{"formula": "the gas-phase dissociative ionization e⁻ + RuF2 → RuF⁺ + F + 2 e⁻", "xc": "CCSD(T)//ωB97X-D3(BJ)", "remark": "not checked against measurements", "thermochemical threshold at 0 K [eV]": 13.48}
{"formula": "YF3(010)", "case": "reaction Y* + 3 F* + 3 HNMe2(g) → Y vacancy + Y(NMe2)3(g) + 3 HF(g) at a top Y atom (originally bonded to 8 F), 1.66 nm² cell", "xc": "HSE06-D3(BJ)//r2SCAN+rVV10", "remark": "r2SCAN+rVV10 missed its lab check on which materials etch", "ΔE_overall per atom removed [eV]": 10.16}